First-principles data

MACE-MPA-0 (machine-learned potential) gives ScInO3 in R32 (-3% biaxial strain in the (0001) plane) a ΔE vs. the undeformed cell of 22.14 meV atom⁻¹ and a direction-averaged in-plane stress σ_ip (positive for tension) of -9.462 GPa. rSCAN predicts that zinc-blende ZnSe in F-43m (-1.5% biaxial strain in the (110) plane) has a ΔE vs. the undeformed cell of 4.013 meV atom⁻¹ and a direction-averaged in-plane stress σ_ip (positive for tension) of -1.844 GPa.